DFT results

A-La2O3, N atom occupying an O lattice site complexed with a N atom occupying an O lattice site, charge +3, spin 1/2, on the O site with 4 La at a mean 2.39 Å and the O site with 4 La at a mean 2.39 Å, about Ci symmetry, nucleus: La with 6 O at 2.34 to 2.64 Å and 1 N at 2.99 Å, 2.99 Å from the atom with the most spin, mean of 2 alike | HSE (remark: the isotropic part lacks core polarization) | principal ¹³⁹La hyperfine value (smallest in size): -3.00 MHz | principal ¹³⁹La hyperfine value (middle in size): -3.39 MHz | principal ¹³⁹La hyperfine value (largest in size): -3.91 MHz